First-principles data

crystal, system, theory, remark, result
amorphous HfO2 with 6.7×10¹⁴ OH/cm², "reaction [CH3S]* + HfCl4 → Cl* + [CH3S]HfCl3 at a full inhibitor layer of methanethiol (bound by MeSH + OH* → CH3S* + H2O; 3.3 per nm²), less one molecule per cell,, 1.19 nm² supercell, gas pressure 10 Pa", transition-state theory on HSE06-D3(BJ)//r2SCAN+rVV10, "not checked against measurements; from a constrained structure, not a true saddle; one patch of a glass that a learned potential made; the true top may be higher; with estimated vibrations", log10(k/s⁻¹) from the adsorbed state at 250 °C 5.5; log10 of the reaction probability per impingement at T = 250 °C -0.2
clean tungsten (110) surface, "tris(tert-butoxy)(hydroxy)silane adsorbed on a full inhibitor layer of aniline (bound by aniline → C6H6N* + ½ H2; 2.7 per nm²), 1.48 nm² supercell, gas pressure 10 Pa", transition-state theory on r2SCAN+rVV10, not checked against measurements; with estimated vibrations, "base-10 logarithm of the equilibrium fractional coverage of the intact adsorbate at 250 °C, without reactions -5.7"
bare Ru(0001), "reaction MoO2Cl2 → MoOCl2* + O* at a full inhibitor layer of butylphosphonic acid (bound by BuPO3H2 → PC4H10O3* + ½ H2; 5.7 per nm²), 1.57 nm² cell, gas at 10 Pa", transition-state theory on optB88-vdW//r2SCAN+rVV10, "not checked against measurements; a higher saddle may lie on the way; an inhibitor lifts off the surface, over an unknown barrier; from a constrained structure, not a true saddle; includes a rearrangement of the surface; other bonds change too; the adsorbed precursor is ionized, so this holds only at about one per cell; the inhibitors move aside, over an unknown barrier; the reference layer relaxed to a lower form; the top may be a constrained point on the way into the layer; with estimated vibrations", log10(k/s⁻¹) from the adsorbed state at 400 °C -2.6
bare TiN(100), "bis(ethylcyclopentadienyl)ruthenium adsorbed on a full inhibitor layer of 1,3-diisopropylimidazol-2-ylidene (bound by IiPr → C9H15N2* + ½ H2; 1.7 per nm²), 1.78 nm² cell", rev-vdW-DF2//r2SCAN+rVV10, not checked against measurements, "adsorption energy of the intact molecule, negative when bound -0.82 eV"
amorphous SiO2 with 4.1×10¹⁴ OH/cm², "reaction O-H* + Ru(EtCp)2 → O-Ru(EtCp)* + EtCpH (Ru(EtCp)2 = bis(ethylcyclopentadienyl)ruthenium) at a full inhibitor layer of 2,2,6,6-tetramethyl-3,5-heptanedione (enol) (bound by Hthd + OH* → C11H19O2* + H2O; 1.4 per nm²), 1.45 nm² supercell, gas pressure 10 Pa", transition-state theory on r2SCAN+rVV10, not checked against measurements; one patch of a glass that a learned potential made; the reference layer relaxed to a lower form; the slab has a lower form; with estimated vibrations, "log10 of the net turnover frequency in s⁻¹ at 150 °C, neglecting competing reactions -32.7; log10 of the net turnover frequency in s⁻¹ at 250 °C, neglecting competing reactions -27.1"